ordered AgBr0.5Cl0.5 (P4/mmm) | r2SCAN+rVV10 (remark: doubtful: it includes the strain energy of another functional's geometry) | energy of mixing from AgBr and AgCl in the Fm-3m structure: 6.892 meV/atom
ordered AgBr0.25Cl0.75 (Pm-3m) | GGA-PBEsol | energy of mixing from AgBr and AgCl in the Fm-3m structure: 4.882 meV/atom